Compound, System, Method, Remark, Number of free carriers per dopant in the host's bands
Zr_Ti-doped cubic SrTiO₃ (Pm-3m) at 6.25% Ti-site occupancy (1.0×10^21 cm^-3), "neutral dopants on a regular lattice, r2SCAN cell of the dopant-free crystal, SOC off", LAK on r2SCAN geometries, not checked against measurements; forms that distort the whole host were lower, 0.00
anatase TiO₂ (I41/amd) with Sn at 1.56% of the Ti positions and a dopant density of 4.6 × 10²⁰ /cm³, "neutral dopants on a regular lattice, r2SCAN cell of the dopant-free crystal, SOC off", LAK on r2SCAN geometries, not checked against measurements, 0.00
Si3Ge (P-4m2) with C on 1.04% of the Si sites (3.8×10²⁰ cm⁻³), "ordered alloy, periodic array of neutral dopants, site beside 4 Si, at the undoped r2SCAN lattice, site symmetry -42m, no spin-orbit coupling", r²SCAN, "not checked against measurements; another form is close in energy, and other methods may prefer it", 0.00
F-doped 2H-WS₂ (P63/mmc) with 1% of S sites substituted (3.7×10²⁰ cm⁻³), "bulk, supercell with neutral dopants, fixed undoped r2SCAN+rVV10 lattice, Wyckoff site symmetry m, spin-orbit coupling omitted", r2SCAN on r2SCAN+rVV10 geometries, "not checked against measurements; another form is close in energy, and other methods may prefer it; one dopant per cell can't show mixed charge states", 0.00
C2/m β-Ga₂O₃ with 1.67% Pb substitution on the Ga sublattice (6.3×10²⁰ dopants/cm³), "dopants: neutral and periodic, site neighbors: 6 O, lattice: undoped r2SCAN, site symmetry: m, SOC: off", r²SCAN, "not checked against measurements; another form is close in energy, and other methods may prefer it; one dopant per cell can't show mixed charge states", 0.00
InAlP2 (P-4m2) with Ge on 1.56% of the P sites (3.4×10²⁰ cm⁻³), "ordered alloy, periodic array of neutral dopants, at the undoped r2SCAN lattice, no spin-orbit coupling", LAK on r2SCAN geometries, not checked against measurements; one dopant per cell can't show mixed charge states, 0.00
"Ca-substituted ZnO (P63mc, Zn-site dopant fraction 1.39%, dopant density 5.9×10²⁰ cm⁻³)", "neutral dopants on a regular lattice, r2SCAN cell of the dopant-free crystal, SOC off", TASK on r2SCAN geometries, not checked against measurements, 0.00
anatase TiO2 (I41/amd) with Ce on 6.25% of the Ti sites (1.8×10²¹ cm⁻³), "periodic array of neutral dopants, at the undoped r2SCAN lattice, no spin-orbit coupling", TASK on r2SCAN geometries, not checked against measurements, 0.00
InGaZnO4 (R3m) with Mn on 11.1% of the In sites (1.4×10²¹ cm⁻³), "crystal with Ga and Zn in separate layers, periodic array of neutral dopants, at the undoped r2SCAN lattice, no spin-orbit coupling", HSE06 on r2SCAN geometries, not checked against measurements; one dopant per cell can't show mixed charge states, 0.00
heavily N-doped Si₃Ge (P-4m2) with 0.694% substitution on the Si sublattice (2.5×10²⁰ cm⁻³), "ordered alloy, periodic array of neutral dopants, site next to 4 Si, undoped r2SCAN lattice, site symmetry m, no SOC", r²SCAN, not checked against measurements; one dopant per cell can't show mixed charge states, 0.00
GaSb (F-43m) with O on 1.56% of the Sb sites (2.7×10²⁰ cm⁻³), "periodic array of neutral dopants, at the undoped r2SCAN+rVV10 lattice, site symmetry 3m, no spin-orbit coupling", LAK on r2SCAN geometries, "not checked against measurements; another form is close in energy, and other methods may prefer it; one dopant per cell can't show mixed charge states", 0.00
cubic BN (F-43m) with C on 6.25% of the B sites (5.3×10²¹ cm⁻³), "periodic array of neutral dopants, at the undoped r2SCAN lattice, site symmetry 3m, no spin-orbit coupling", LAK on r2SCAN geometries, not checked against measurements; one dopant per cell can't show mixed charge states, 0.00